## OH-terminated amorphous SiO₂ (4.1 OH nm⁻²), C atom (in a molecule with no bond to the surface; bonded to H, O and C) of intact adsorbed butanal, coverage 0.69 per nm²
HSE06 ΔSCF on r²SCAN+rVV10 geometries results
remark: not checked against measurements; one small patch, and a learned potential made the glass; the surface is metastable, as it has a lower form; at best metastable, as a reacted form is lower; less sure, as electrons probably drifted into a level that the hole pulls down
core-level C 1s binding-energy shift (relative to C bonded to H, O and C in gaseous butanal): 0.28 eV